Computed values

rhombohedral Cd3Sr2O5 (space group R3m) / GLLB-SC / theoretical excess of the least direct gap over the band gap in GLLB-SC: 0.03 eV